## OH-covered monoclinic HfO$_2$($\bar{1}$11) (2.3 terminal OH nm⁻², 2.3 bridging OH nm⁻²), band of the bend of OH bonded to two Hf (the 4th highest in wavenumber of 4 such; one mode per cell) at the reacting site after the step O-H* + RuCp2 → O-Ru(C5H5)* + CpH, slab model with a cell area of 1.3 nm²
r²SCAN+rVV10 results
remark: such values missed their lab check in r2SCAN+rVV10; the product may have lower forms
band position (harmonic approximation): 734 1/cm
harmonic band position after H → D exchange: 544 1/cm

## cubic BAs, Be-As pair (Be$_{B}$–As$_{B}$), energetically preferred configuration in each charge state
HSE results
remark: not checked against measurements
formation energy change ΔE$_{form}$ of the defect in charge state 0 for a -1.5% hydrostatic change in cell volume: 310 meV
formation energy change ΔE$_{form}$ of the defect in charge state 0 for a +1.5% hydrostatic change in cell volume: -304 meV
ΔE$_f$ at -2% biaxial strain in the (001) plane, lowest-energy defect orientation, q = 0: 578 meV
ΔE$_f$ at +2% biaxial strain in the (001) plane, lowest-energy defect orientation, q = 0: -661 meV
change in defect formation energy at -1% strain under uniaxial stress along [110] for charge state 0, most favorable orientation: 123 meV
change in defect formation energy at +1% strain under uniaxial stress along [110] for charge state 0, most favorable orientation: -182 meV

## Pt(111): cyclo[C(CO)CHCHCHCH]* → cyclo[C(CO)CCHCHCH]* + H*
r²SCAN+rVV10//rev-vdW-DF2 results
remark: the same calculation in rev-vdW-DF2 missed its lab check
activation energy from the adsorbed reactant: 1.34 eV
transition-state energy referenced to the vapour-phase reactant: -2.43 eV

## bare Mo(110), one impact of a neutral 25 eV Kr atom, incident along the normal, on a line that passes 0.87 Å from Mo at the top and 0.84 Å from Mo 2.1 Å below the top, slab at 0 K, at the moment of the greatest force on the projectile
r²SCAN results
remark: not checked against measurements; one trajectory, not a mean
potential energy referenced to the undisturbed surface and a distant projectile: 12.36 eV